BeSeO in P2$_{1}$3, no. 198 by DFT (PBEsol) (remark: doubtful: the cell and its end members may not have kept one structure) -> energy of mixing ΔE$_{mix}$ (reference states: BeO$_{2}$ and BeSe$_{2}$, both in space group Pa-3) 161.7 meV atom⁻¹